Within r2SCAN, tetragonal LaPt<sub>2</sub>Ge<sub>2</sub> (remark: doubtful: it includes the strain energy of another functional's geometry) is found to have an energy of formation of -1.0 eV/atom.
Within SOGGA11, Ta<sub>4</sub>Mo<sub>3</sub> [C2/m] ((001) biaxial strain, ε = -1%) is found to have a density of states within about 0.2 eV of the Fermi level of 0.687 states/eV per atom, an energy relative to the unstrained cell of 4.079 meV/atom and a mean in-plane stress, positive in tension of -3.481 GPa.
Within HSE06, Cu2CaGeS2Se2 [C2] is found to have an energy of formation of -0.8 eV/atom.
Co7Au [Fm-3m] was studied in revTPSS, where its computed band gap equals 0.0 eV.